First-principles data

crystal, symmetry, functional, bulk modulus [GPa]
Sr2Pd3Sb2As, Immm, r²SCAN, 75
triclinic Cs12Pb11SiBr24Cl12, "P1, triclinic", r²SCAN, 17
orthorhombic Sc2BiTe, "Pbcm, orthorhombic", r²SCAN, 64
orthorhombic SrZnSnSe4, "Fdd2, orthorhombic", r²SCAN, 34